{"formula": "Pb3VCl8", "sg": "C222", "xc": "r2SCAN+U+rVV10 shifted to the HSE06 gap", "refractive index at 589 nm for light polarized along a": 2.03, "n (E ∥ b, λ = 589 nm)": 1.98, "c-axis refractive index at 589 nm": 2.09}